Simulation summary

Calculations on Ag3Au3O4 [R-3m] with SevenNet-l3i5 (machine-learned potential) yield a formation energy of -0.04 eV per atom.
With PET-MAD-S 1.6 (machine-learned potential), we obtain for In2CuAu [Amm2] (remark: doubtful: it relaxed to a cell whose proportions differ from the given one's by over 8%; without LO-TO splitting) a highest zone-center phonon of 148 cm⁻¹.
With r²SCAN, we obtain for ZnZr6Sn [P-6m2] a formation energy of -0.26 eV per atom.
With r²SCAN, we obtain for In2TaNbO8 [P2] an electron effective mass of 1.26 electron masses.
With HSE, we obtain for YNb2Ru3 [P4/mmm] a computed band gap of 0.00 eV.
With PET-OMat-S (machine-learned potential), we obtain for Sc4AlN5 [I4/m] (remark: without LO-TO splitting) a highest zone-center phonon of 584 cm⁻¹.
Calculations on Mg2HgZnSe4 [P3m1] with HSE yield a computed smallest direct gap of 1.540 eV.
Calculations on Nb2Cr3Mo [R-3m] ((0001)-plane biaxial strain: +1%) with PET-OMat-S (machine-learned potential) (remark: without LO-TO splitting) yield a highest zone-center phonon of 372 cm⁻¹.
With vdW-DF-cx, we obtain for Ti2Ge [I4/mmm] a computed band gap of 0.00 eV.
With GGA-PBEsol, we obtain for InGa6P7 [Imm2] a bulk modulus of 82 GPa.
Calculations on ZrTa2C [C2/m] with GGA-PBEsol yield a volume of 15.9 Å³ per atom.
Calculations on Hf2ZrNbN4 [Pmmm] with r²SCAN yield a volume of 11.4 Å³ per atom.